Calculated properties

compound, system, method, remark, result
reaction Ir(C2H4)2(Cp)* + O* → Ir(cyclo[CCHCHCHCH])(C2H4)2* + OH* on Ir(211) precovered with 7.7 O per nm², slab cell with a surface area of 1.82 nm², harmonic transition-state theory on optB88-vdW//rev-vdW-DF2, "the same calculation in rev-vdW-DF2 missed its lab check on clean surfaces' barriers; the barrier may be too high, as the path starts above the reactants' lowest state; may be too fast, as any rise to the separated fragments isn't counted", "200 °C forward rate constant per site at unit coverages, log10(k/s⁻¹) 1.1; 300 °C forward rate constant per site at unit coverages, log10(k/s⁻¹) 3.2; 400 °C forward rate constant per site at unit coverages, log10(k/s⁻¹) 4.6"
the reaction HI* → H* + I* on Ru(0001) precovered with 2.0 CH2CHCHCH2 per nm², 1.02 nm² cell, harmonic transition-state theory on rev-vdW-DF2, this method missed its lab check on clean surfaces' barriers, "log10 of the forward rate coefficient in s⁻¹ at 200 °C 11.6; log10 of the forward rate coefficient in s⁻¹ at 300 °C 11.9; log10 of the forward rate coefficient in s⁻¹ at 400 °C 12.0; log10 of the site-normalized backward rate constant in s⁻¹ at unit coverages, 300 °C -8.4"
H2O* → OH* + H* on ethylbenzene-precovered Mo(110) (1.7 molecules/nm²), "1.75 nm² cell, PhEt: ethylbenzene", harmonic transition-state theory on r²SCAN+rVV10//rev-vdW-DF2, the same calculation in rev-vdW-DF2 missed its lab check on clean surfaces' barriers; the search may have missed a lower arrangement of the layer, "log10 of the forward rate coefficient in s⁻¹ at 200 °C 9.2; log10 of the forward rate coefficient in s⁻¹ at 300 °C 9.8; log10 of the forward rate coefficient in s⁻¹ at 400 °C 10.2; log10 of the site-normalized backward rate constant in s⁻¹ at unit coverages, 300 °C -3.5"
bond scission of adsorbed CCCHCHCO that gives CCHCHCC* and O* on rhodium (100), -, harmonic transition-state theory on RPBE//rev-vdW-DF2, -, "log10 of the forward rate coefficient in s⁻¹ at 200 °C 0.5; log10 of the forward rate coefficient in s⁻¹ at 300 °C 2.7; log10 of the forward rate coefficient in s⁻¹ at 400 °C 4.3; log10 of the site-normalized backward rate constant in s⁻¹ at unit coverages, 300 °C 4.4"
the reaction C2H4* → CH2CH* + H* on Al-terminated NiAl(100), -, harmonic transition-state theory on optB88-vdW//rev-vdW-DF2, the same calculation in rev-vdW-DF2 missed its lab check on barriers, "log10 of the forward rate coefficient in s⁻¹ at 200 °C 0.4; log10 of the forward rate coefficient in s⁻¹ at 300 °C 2.6; log10 of the forward rate coefficient in s⁻¹ at 400 °C 4.1; log10 of the site-normalized backward rate constant in s⁻¹ at unit coverages, 300 °C 2.3; log10 of the reaction probability per incident gas molecule at 300 °C 0.0"